{"compound": "BiSbSe₃", "system": "isolated sheet", "method": "SCAN", "E_vac − E_VBM [eV]": 5.66}
{"compound": "ordered Si₀.₅Ge₀.₅", "space_group": "Pm", "method": "PBE", "V/N [Å3/atom]": 22.1}
{"compound": "W₃Nb", "space_group": "Cmmm", "method": "PBEsol", "V/N [Å3/atom]": 16.1}
{"compound": "rock-salt TlBr", "space_group": "Fm-3m", "system": "-1.2% uniaxial strain along [001]", "method": "PBE", "strain energy E_s [meV atom⁻¹]": 0.614, "stress along the uniaxial loading direction (positive for tension) [GPa]": -0.434}
{"compound": "HfZr2TiO8", "space_group": "C222", "method": "MACE-MPA-0+D3(BJ) (machine-learned potential)", "V/N [Å3/atom]": 13.8}
{"compound": "AlTa₃", "space_group": "R3̄m", "method": "MACE-MPA-0 (machine-learned potential)", "V/N [Å3/atom]": 17.4}
{"compound": "GaSe", "system": "isolated sheet", "method": "PBE", "conduction band minimum below the vacuum level [eV]": 4.00}
{"compound": "RuFe2Pt", "space_group": "P4/mmm", "system": "+1% biaxial strain in the (001) plane", "method": "PET-OMat-S (machine-learned potential)", "V/N [Å3/atom]": 13.3}
{"compound": "ThGeO₄", "space_group": "I4₁/amd", "system": "-3% uniaxial strain along [100], other dimensions held", "method": "HSE06", "theoretical band gap E_g [eV]": 5.77}
{"compound": "ordered W₀.₅Mo₀.₅O₃", "space_group": "Amm2", "system": "at 4.5 GPa", "method": "MACE-MPA-0 (machine-learned potential)", "V/N [Å3/atom]": 14.2}
{"compound": "MnPtNi6", "space_group": "P4/mmm", "system": "on the lattice of MnFeNi6", "method": "PBEsol", "mean NN distance [Å]": 2.442, "average Pt-site bond length (12 nearest neighbors) [Å]": 2.506}
{"compound": "AgCuSn", "space_group": "P3m1", "system": "on the lattice of AgCuAl", "method": "r²SCAN+rVV10", "remark": "doubtful", "average electron speed at the Fermi level [10⁵ m/s]": 10.96}
{"compound": "Ru₂RhNi", "space_group": "P2/m", "system": "at 5 GPa", "method": "PBEsol", "a [Å]": 4.492, "unit-cell parameter b [Å]": 2.625, "unit-cell edge length c [Å]": 4.516, "theoretical density [g/cm³]": 12.02, "mean NN distance [Å]": 2.601, "average Rh-site bond length (12 nearest neighbors) [Å]": 2.610}
{"compound": "ordered AlP₀.₅Sb₀.₅", "space_group": "Cm", "method": "LDA", "formation energy [eV/atom]": -0.05}
{"compound": "sulvanite-type Cu₃NbS₄", "system": "+2% uniaxial strain along [001]", "method": "HSEsol", "theoretical band gap E_g [eV]": 2.62}
{"compound": "AgBS2", "space_group": "I-42d", "method": "MACE-MPA-0 (machine-learned potential)", "formation energy [eV/atom]": -0.23}
{"compound": "CeIrAs", "space_group": "P6₃/mmc", "system": "on the lattice of CeNiAs", "method": "WC", "near-Fermi-level density of states (DOS, window half-width ≈ 0.2 eV) [states/eV per atom]": 1.047}
{"compound": "AgIn", "space_group": "C2/m", "system": "-3.6% biaxial strain in the (001) plane", "method": "PBEsol", "theoretical band gap E_g [eV]": 0.00}
{"compound": "rhombohedral BaTiO₃", "system": "+1% biaxial strain in the (0001) plane", "method": "GW (G0W0 from PBEsol)", "theoretical minimum direct band gap [eV]": 4.804, "experiment": "unstrained BaTiO3 (tetragonal, P4mm): smallest direct gap 3.05 eV (single crystal, 298 K, from k^2 extrapolation, optical absorption edge)"}
{"compound": "TiTaO₄", "space_group": "P4̄m2", "method": "LDA", "net magnetic moment μ [μB per atom]": 0.13}
{"compound": "GaBP₂", "space_group": "P3m1", "method": "r2SCAN", "remark": "without LO-TO splitting", "highest phonon wavenumber at q = 0 (without LO–TO splitting) [cm-1]": 741}
{"compound": "HfPtS₄", "space_group": "P2/m", "system": "+1.5% biaxial strain in the (100) plane", "method": "rev-vdW-DF2", "remark": "doubtful", "harmonic mean of the directional hole effective masses [mₑ]": 0.770}
{"compound": "ordered Al₁.₅Ga₀.₅O₃", "space_group": "R3", "method": "MACE-MPA-0+D3(BJ) (machine-learned potential)", "formation energy [eV/atom]": -2.96}
{"compound": "La₂Au₄AgPb", "space_group": "R3̄m", "system": "on the lattice of La2Au4AgGa", "method": "PBE", "near-Fermi-level density of states (DOS, window half-width ≈ 0.2 eV) [states/eV per atom]": 0.462}
{"compound": "Nb₄P₂O", "space_group": "P6̄m2", "system": "at 4 GPa", "method": "rSCAN", "near-Fermi-level density of states (DOS, window half-width ≈ 0.2 eV) [states/eV per atom]": 0.438}
{"compound": "KBiHf2O6", "space_group": "P4/mmm", "method": "SevenNet-0 (machine-learned potential)", "V/N [Å3/atom]": 14.0}
{"compound": "Ba2ZrTiO6", "space_group": "P4mm", "system": "-3% biaxial strain in the (110) plane, other dimensions held", "method": "rigid-ion Morse (force field)", "remark": "doubtful", "lowest zone-center optical phonon frequency (negative if imaginary) [cm-1]": 119.1}
{"compound": "Ag₂YAuCl₆", "space_group": "Fm3̄m", "method": "PW91", "V/N [Å3/atom]": 29.2}
{"compound": "ordered W₀.₅Mo₀.₅S₂", "system": "isolated sheet, +4% biaxial strain in its plane", "method": "r2SCAN", "E_vac − E_VBM [eV]": 5.77}
{"compound": "CaEuAl₈", "space_group": "Cmmm", "method": "r2SCAN", "remark": "doubtful", "near-Fermi-level density of states (DOS, window half-width ≈ 0.2 eV) [states/eV per atom]": 0.293, "degree of spin polarisation around E_F [%]": 16.84}
{"compound": "SbAlSe2Te", "system": "sheet", "method": "PBE", "remark": "doubtful", "conduction band minimum below the vacuum level [eV]": 4.33}
{"compound": "NaAlTe2", "space_group": "I4/mcm", "method": "PBE", "V/N [Å3/atom]": 29.7}